First-principles data

Sr3Ga2ZrO8 (P-3m1)
functional: r2SCAN
gap slope with pressure: 45.4 meV/GPa
computed gap slope with log volume: -4.95 eV
computed least direct gap slope with log volume: -4.52 eV
hydrostatic bulk modulus: 109 GPa